{"compound": "MgSn5Te6(010) slab", "space_group": "#12", "system": "slab thickness = 6.6 Å", "method": "HSE06", "work function [eV]": 4.4}
{"compound": "Ag2AuGaF6", "space_group": "#12", "system": "neutral copper interstitial defect (Cu_{i}), 30-atom supercell, referenced to the pure elements", "method": "SOGGA", "remark": "doubtful: it includes the strain energy of another functional's geometry", "formation energy [eV]": 1.3}
{"compound": "CoPt4Cu5", "space_group": "P-1", "method": "PBEsol", "remark": "without LO-TO splitting", "highest zone-center phonon frequency [cm-1]": 239}
{"compound": "WTi3C4", "space_group": "I4/mmm", "system": "V substituting for W, 1 in 4", "method": "r2SCAN", "density of states within about 0.4 eV of the Fermi level [states/eV per atom]": 0.293}
{"compound": "Ti2CoCu", "space_group": "#99", "method": "EAM (force field)", "shear modulus (Hill average) [GPa]": 33.76, "Young's modulus (Hill average) [GPa]": 92.51, "elastic constant C11 [GPa]": 125.5, "elastic constant C12 [GPa]": 115.0, "elastic constant C13 [GPa]": 112.6, "elastic constant C33 [GPa]": 138.3}
{"compound": "TiNb15", "space_group": "Pm-3m", "system": "neutral Nb vacancy (site 4 of 4), 32-atom cell", "method": "HSE06", "density of states within about 0.4 eV of the Fermi level [states/eV per atom]": 1.057}
{"compound": "Cu2SiS3(010) slab", "space_group": "#43", "system": "slab thickness = 5.5 Å", "method": "SG4", "remark": "doubtful: the result may owe much to the strain of another method's geometry", "electron affinity [eV]": 4.9}
{"compound": "Y2ZrO5", "space_group": "C2/c", "system": "neutral O vacancy (site 2 of 3), 32-atom cell, from the pure elements", "method": "MACE-MPA-0 (machine-learned potential)", "formation energy [eV]": 6.4}
{"compound": "Ba2LaTaO6", "space_group": "#148", "system": "substitutional magnesium on the barium site (Mg_{Ba}), 25% Mg substitution", "method": "PBEsol", "calculated widest gap near the Fermi level [eV]": 3.576, "calculated gap between filled and empty levels [eV]": 3.576}
{"compound": "MgCd4S3Se2", "space_group": "R3m", "system": "(11-20) surface, 8.3 Å film", "method": "PBEsol", "ionization energy [eV]": 5.9}
{"compound": "La3AgO6", "space_group": "P2/m", "system": "(110) surface, 12.7 Å film", "method": "HSE06", "ionization energy [eV]": 6.3}
{"compound": "Sr2Mn2OSe2F2", "space_group": "#139", "system": "substitutional bismuth on the selenium site (Bi_{Se}), 1 of 8 replaced", "method": "HSE06", "calculated widest gap near the Fermi level [eV]": 1.950, "calculated gap between filled and empty levels [eV]": 0.000}
{"compound": "Ta8Ru", "space_group": "I4/mmm", "method": "PBEsol", "lowest optical phonon at the zone centre (negative if imaginary) [cm⁻¹]": 91.96}
{"compound": "MnNb2S4Se2", "space_group": "#156", "system": "substitutional hafnium on the niobium site (Hf_{Nb}) (site 2 of 2), 1 of 8 replaced", "method": "rVV10", "remark": "not the ground state", "lattice constant a [Å]": 3.412, "lattice constant c [Å]": 18.76, "mean distance from the doped site to its 6 nearest neighbours [Å]": 2.559, "change in volume per atom [%]": 1.112}
{"compound": "Na2Cu2CrTe4", "space_group": "C2/m", "system": "(010) surface, 7.9 Å film", "method": "PBEsol", "surface energy [J/m2]": 0.5}
{"compound": "Cd4ZnSTe4", "space_group": "Imm2", "system": "(100) surface, 6.7 Å film", "method": "r2SCAN", "remark": "doubtful: the cells may differ in a second way, such as a distortion that only some of them made, so their differences needn't come from the stated change", "ionization energy [eV]": 5.4}
{"compound": "Cr3Au5", "space_group": "#65", "method": "PET-OMat-S (machine-learned potential)", "remark": "not the ground state", "bulk modulus [GPa]": 118}
{"compound": "Ti3In3Al2", "space_group": "#189", "method": "PBEsol", "lowest optical phonon at the zone centre (negative if imaginary) [cm⁻¹]": 77.10}
{"compound": "In2Ga4BP7", "space_group": "Cm", "system": "neutral P vacancy (site 5 of 7), 28-atom cell, from the pure elements", "method": "PBEsol", "remark": "doubtful: it relaxed to a cell whose proportions differ from the given one's by over 8%", "formation energy [eV]": 1.7}
{"compound": "NiPtAgCuAl4", "space_group": "#25", "method": "r2SCAN", "volume [Å³/atom]": 14}
{"compound": "In2AlN3", "space_group": "#186", "system": "substitutional gallium on the aluminum site (Ga_{Al}), 1 of 8 replaced", "method": "vdW-DF2", "substitution energy [eV]": 2.1}
{"compound": "ScCuSnS3(110) slab", "space_group": "#36", "system": "slab thickness = 3.6 Å", "method": "r²SCAN+SOC", "ionization energy [eV]": 5.2}
{"compound": "ScNi2In", "space_group": "Fm-3m", "system": "Nb substituting for Sc, 25% Nb", "method": "HSE06", "density of states within about 0.4 eV of the Fermi level [states/eV per atom]": 0.484}
{"compound": "Mg2Zr2Zn", "space_group": "#139", "method": "MACE-MPA-0 (machine-learned potential)", "elastic constant C44 [GPa]": 57.90, "Poisson's ratio (Hill average)": 0.287, "longitudinal speed of sound in a polycrystal [km/s]": 4.585, "transverse speed of sound in a polycrystal [km/s]": 2.506, "elastic Debye temperature [K]": 303.3}